DFT results

| formula | symmetry | system | functional | remark | result |
|---|---|---|---|---|---|
| amorphous In-Ga-Zn oxide (In:Ga:Zn = 10:1:1) | - | O atom (neighbours In at 2.14 Å (which has 5 O), In at 2.15 Å (5 O), In at 2.26 Å (6 O), In at 2.40 Å (5 O); 2.37 Å from the defect) at an O vacancy (charge +2; the missing O was bonded to 4 In; nearest metals In at 2.1 Å, In at 2.2 Å, In at 2.5 Å, In at 2.6 Å and Zn at 3.4 Å) | LAK ΔSCF on r2SCAN geometries | not checked against measurements; a learned potential made the glass; without the cell's charged background, about 0.2 eV higher per unit of positive charge | oxygen 1s core-level binding energy minus its mean value in the film without defects 0.21 eV |
| α-AlF₃(011̄2) with a single AlF₃ ad-unit | - | reaction Al* + 3 F* + NH3(g) → AlF2(NH2)(g) + HF(g) at the added Al atom (originally bonded to 5 F), 1.92 nm² cell | ωB97M-V//r2SCAN+rVV10 | r2SCAN+rVV10 missed its lab check on which materials etch | total reaction energy per atom removed 4.14 eV |
| beta-Ga2O3 | C2/m | Fe on Ga's site next to Hf on Ga's site, in its lowest form at each charge | DD-r2SCAN | the supercell may bias an open shell's anisotropy; not checked against measurements | dE_f/dε_∥ ((001) biaxial strain, tension positive, charge state +1, E_F = E_VBM) -163 meV/%; strain sensitivity of the charged-state formation energy at the VBM, q = +1, uniaxial tensile stress along [100], signed per unit tensile strain -34 meV/% |
| initially bare amorphous InGaZnO₄, then with 7.7 HF per nm² added | - | recoil ejection of H2O from the surface, kick along the outward normal to the group H2O as a whole, which has 1 O-Zn bond to the surface and whose O lies 0.65 Å below the highest atom, 1.16 nm² cell at 0 K | r2SCAN meta-GGA | a learned potential made the glass | length of the O-Zn bond anchoring it to the surface prior to recoil 2.08 angstrom; average intra-group O-H bond length before the kick 0.99 angstrom; total QTAIM charge of the group prior to recoil 0.05 e; initial Bader charge of the O recoil atom -1.32 e; average Bader charge on the bonded Zn neighbours prior to recoil 1.43 e |